{"compound": "isolated Cu adatom on Ru(0001) whose top layer contains Mg at a fraction of 1/4", "method": "r²SCAN+rVV10", "remark": "this method missed its lab check on metal adatoms; the slab's magnetism may be an artefact; the added element's arrangement is assumed", "adsorption energy referenced to the isolated gas-phase atom (negative if bound) [eV]": -3.778}
{"compound": "SiMe3(OMe) adsorbed on bare Cu2O(111)", "system": "coverage 0.81 × 10¹⁴ cm⁻², molecular state", "method": "r²SCAN+rVV10", "net atoms-in-molecules (Bader) charge on the adsorbate [e]": 0.05, "adsorption-induced change in vacuum level, ΔE_vac [eV]": -0.96}
{"compound": "α-cristobalite SiO2(101) with 4.9 Q³ silanols/nm²", "system": "Hf atom (in C9H23HfN2O; bonded to O and 2 N, and to 2 O of the surface) of the adsorbed product of the step O-Hf(NEtMe)3* + iPrOH → O-Hf(NEtMe)2(OiPr)* + HNEtMe (earlier: Hf(NEtMe)4 binds at O-H and loses NEtMe as HNEtMe), adsorption density 0.61 nm⁻²", "method": "HSE06 ΔSCF on r²SCAN+rVV10 geometries", "remark": "not checked against measurements; the product may have lower forms; less sure for a transition metal in a compound", "Hf 4f7/2 core-level shift with respect to Hf bound to 4 N in gas-phase TEMAH [eV]": 0.99}
{"compound": "interstitial V in amorphous Ru50Ta50", "system": "atom relaxed after insertion at the largest voids, unweighted mean over sites", "method": "r2SCAN", "remark": "a learned potential made the glass", "net Bader charge on V at the saddle point of the lowest-barrier jump [e]": 0.67, "atomic volume of V from Bader analysis, saddle point of the easiest hop [Å3]": 11.3, "magnetic moment of V at the easiest hop's saddle [Bohr magnetons]": 0.2, "minimum V–neighbour separation at the saddle point of the most facile hop [Å]": 2.29}
{"compound": "the gas-phase reaction SiCl3(CH2CH2CH3) + cyclo[CH2SiH2CH2SiH2] → SiCl2(CH2CH2CH3)(CH2SiH2CH2SiH2Cl)", "system": "second reactant: a molecular model of a carbosilane ring of two Si; surface modeled: a low-k organosilicate", "method": "ωB97X-D3(BJ)", "d(Si–Cl) of the broken bond in the product [Å]": 5.38, "residual Si···Cl Mayer bond order in the product after cleavage of that bond": 0.00, "newly formed Si–C bond distance in the product [Å]": 1.84, "Mayer bond order between the newly bonded Si and C atoms in the product": 1.12, "newly formed Si–Cl bond distance in the product [Å]": 2.07, "Mayer bond order between the newly bonded Si and Cl atoms in the product": 1.10}
{"compound": "gas-phase dissociation GeCl3(OEt) → GeCl3 + OEt", "method": "ωB97M-V//ωB97X-D3(BJ)", "remark": "not checked against measurements; a structure keeps a stray imaginary mode", "bond dissociation energy D_0 [eV]": 3.58}
{"compound": "nickel monosilicide", "space_group": "Pnma", "system": "S interstitial migration, highest transition state on the 3D diffusion pathway, S neighbors Ni ×3 and Si ×3, host Ni moved off-lattice, with S dislodging one Ni and taking its place in the equilibrium geometry", "method": "r2SCAN", "Bader charge on S [e]": -1.38, "QTAIM atomic basin volume of S [Å3]": 16.0}
{"compound": "trigonal Te", "space_group": "P3121", "system": "interstitial Cr", "method": "DD-RSH-CAM", "distance between Cr and its nearest neighbor Te in the +2 charge state [Å]": 2.76, "distance between Cr and its nearest neighbor Te in the +1 charge state [Å]": 2.80}
{"compound": "single Cu adatom on bare Si0.5Ge0.5(100), with buckled dimers (p(2×2))", "system": "no reaction with the surface", "method": "r²SCAN+rVV10", "remark": "this method missed its lab check", "energy required to remove the adatom from the surface to vacuum as a free atom [eV]": 3.08}
{"compound": "MoF4 adsorbed on Mo(110) precovered with 8.0 O per nm²", "system": "1.12 nm² cell", "method": "rev-vdW-DF2", "remark": "this method missed its lab check on clean surfaces; the layer rearranges into a higher form than its reference, and a lower one may exist", "adsorption energy, with more negative values meaning stronger binding [eV]": -3.25, "adsorption energy penalty vs. the clean surface (positive = weaker binding) [eV]": 1.08}
{"compound": "gaseous SbOCl2⁺", "system": "singlet, rearranged, cation of: dichlorooxoantimony", "method": "ωB97X-D3(BJ)", "Sb–O interatomic distance [Å]": 1.984, "minimum Sb-Cl distance [Å]": 2.240}
{"compound": "amorphous SiOₓ with x = 1.5 (modelled as Si44O66)", "system": "reaction Si-Si + NH3 → Si-NH2 + H-Si of one molecule with one Si-Si bond, lowest found in a search over such bonds", "method": "rev-vdW-DF2 on r²SCAN+rVV10 geometries", "remark": "barely checked against measurements; the glass is a bond-switching model; probably about 0.2 eV too low, to judge by coupled cluster on molecules", "reaction barrier measured from the free molecule and the empty glass [eV]": 0.92}
{"compound": "the gas-phase reaction BH2Br → BBr + H2", "method": "PBE0-D3(BJ)", "transition-state imaginary frequency, given as a positive number [cm^-1]": 1133, "shortest B-H distance in the transition state (breaking bond) [Å]": 1.279, "longest B-H distance in the transition state (breaking bond) [Å]": 1.542, "H–H distance at the transition state (forming bond) [Å]": 0.971}
{"compound": "aniline adsorbed on hydroxylated wurtzite ZnO(10-10), with 3.0 terminal OH, 3.0 bridging OH and 3.0 H2O per nm²", "system": "coverage 0.75 × 10¹⁴ cm⁻², molecular state", "method": "r²SCAN+rVV10", "shortest H···N hydrogen-bond distance (surface O-H donor) [Å]": 1.71, "largest-magnitude change in N-H bond length on adsorption (signed) [Å]": 0.024, "largest-magnitude change in C-N bond length on adsorption (signed) [Å]": 0.010}
{"compound": "aqueous-phase GeH(GeH3)2-OH", "system": "initial state, bond at the dash not yet attacked", "method": "B3LYP-D4/C-PCM", "Ge–O distance to the leaving group [Å]": 1.845}
{"compound": "aqueous-phase reaction between HF and Si(OH)2(NH2)(N(SiH3)2) producing SiF(OH)2(NH2) and SiH3(NHSiH3)", "system": "solutes in molecular (undissociated) form, 1 M in pure water, implicit solvation only", "method": "ωB97M-V/C-PCM//B3LYP-D4", "remark": "checked against only a few measurements", "Gibbs free energy change for the reaction at 25 °C [kJ mol⁻¹]": -78.0}